HSE06 gives In4AlSb5 (space group Imm2) (remark: doubtful: it includes the strain energy of another functional's geometry) a formation energy from the elements of -0.24 eV per atom. PBEsol gives SiN2 (space group Pa-3) (+2.4% biaxial strain in the (001) plane) a minimum optical phonon frequency ω_min at the Γ point (imaginary modes negative) of 380.8 cm-1, a ⟨ε_∞⟩ of 5.722 and a mean long-wavelength refractive index of 2.392. AM05 predicts that Mg2SiTe2Se2 (space group Fmm2) (remark: doubtful: it includes the strain energy of another functional's geometry) has a Mg2SiSe4–Mg2SiTe4 mixing energy (I-42m endmembers as reference) of 7.581 meV/atom. LDA gives AgNCO (space group Cmcm) (biaxially strained by +1.6% in the (010) plane) (remark: doubtful: it relaxed to a cell whose proportions differ from the given one's by over 8%) a strain energy of 0.586 meV/atom and an average in-plane stress (tensile positive) of 0.649 GPa.